Computed values

Calculations on a 2D sheet of CdSn5O6 (ε_biax = -1.6% in plane) with DFT (LDA) (remark: doubtful) yield an ionisation energy of 5.08 eV.
Calculations on a 2D sheet of ordered AlSe0.5S0.5 with LDA+SOC yield an ionisation energy of 6.09 eV.
Calculations on a 2D sheet of GST124 (+2% uniaxial strain along the shortest lattice vector, other dimensions fixed) with DFT-PBEsol (remark: doubtful) yield an ionisation energy of 5.12 eV.
Calculations on a 2D sheet of CdSnSeTe (ε_biax = +1% in plane) with DFT-r2SCAN (remark: doubtful) yield an ionisation energy of 5.07 eV.
Calculations on a sheet of NpI3 with PBEsol+U yield an ionisation energy of 5.90 eV.
Calculations on a 2D sheet of zinc dichloride with DFT (LDA) yield an ionisation energy of 7.83 eV.
Calculations on a 2D sheet of chromium(III) oxychloride (uniaxially strained in-plane by -1%, normal to a shortest lattice vector) with LAK yield an ionisation energy of 6.67 eV.
Calculations on a sheet of SnMgSSe (+1.5% biaxial strain in its plane) with DFT-PBEsol (remark: doubtful) yield an ionisation energy of 5.72 eV.